First-principles data

Within BEEF-vdW, a (0 1 0)-oriented surface of Ti$_2$ZnGe$_3$ (titanium zinc germanide) (Amm2, no. 38) (9.1 Å thick layer) is found to have a calculated band gap of 0.00 eV.
The (100) surface of SrScHfPt2 (I-4m2) (4.5 Å film) was studied in HSE06 hybrid DFT, where its calculated band gap equals 0.00 eV.
Within HISS, rock-salt ThN (Fm$\bar{3}$m, no. 225) is found to have a calculated band gap of 0.00 eV.
An atomically thin sheet of Pt$_2$S$_3$Se (P2/m, no. 10) (1-layer-thick film) was studied in r²SCAN+D3(BJ), where its calculated band gap equals 1.83 eV.
Within HSE06 hybrid DFT, a (1 0 0)-oriented surface of Pt$_2$CuAl intermetallic (I4/mmm, no. 139) (6.0 Å thick layer) is found to have a calculated band gap of 0.00 eV.
Within DFT (PBEsol), Sc3HfTi4N8 (C2/m) is found to have a calculated band gap of 0.00 eV.
A (11$\bar{2}$0)-oriented surface of YAgOSe (R$\bar{3}$m, no. 166) (5.9 Å thick layer) was studied in HSE06 hybrid DFT (remark: doubtful: the cells may differ in a second way, such as a distortion that only some of them made, so their differences needn't come from the stated change), where its calculated band gap equals 2.30 eV.
Si$_2$Ge (P4$_3$2$_1$2, no. 96) was studied in GAM, where its calculated band gap equals 1.10 eV.
A (0 0 1)-oriented surface of Ta$_6$Mo$_5$Co intermetallic (Immm, no. 71) (20.2 Å thick layer) was studied in HSE06 hybrid DFT, where its calculated band gap equals 0.00 eV.
Within optB88-vdW, the (001) surface of BaPt4In6 (I-42m) (14.9 Å film) is found to have a calculated band gap of 0.00 eV.
Ni$_6$InGaN (nickel indium gallium nitride) (F$\bar{4}$3m, no. 216) was studied in HSE06 hybrid DFT, where its calculated band gap equals 0.00 eV.
A (1 0 0)-oriented surface of BaMgAuGa$_2$ intermetallic (Imm2, no. 44) (11.1 Å thick layer) was studied in r2SCAN meta-GGA, where its calculated band gap equals 0.00 eV.
A (0 1 0)-oriented surface of orthorhombic Cu$_2$GeSe$_3$ (Imm2, no. 44) (17.5 Å thick layer) was studied in r²SCAN+D3(BJ), where its calculated band gap equals 0.00 eV. Measurements on bulk Cu2GeSe3 (Imm2) find a band gap of 0.8 eV (thermal gap).
Within HSE06 hybrid DFT, a (11$\bar{2}$0)-oriented surface of Mg$_4$IrPtAl$_2$ intermetallic (P$\bar{6}$m2, no. 187) (10.8 Å thick layer) is found to have a calculated band gap of 0.00 eV.
Within HSE06 hybrid DFT, the (001) surface of MnCoGe (Pnma) (7.0 Å film) is found to have a calculated band gap of 0.00 eV.
Within r2SCAN meta-GGA, a (11$\bar{2}$0)-oriented surface of CaHgO$_2$ (calcium mercury oxide) (P6$_3$/mmc, no. 194) (8.9 Å thick layer) is found to have a calculated band gap of 2.56 eV.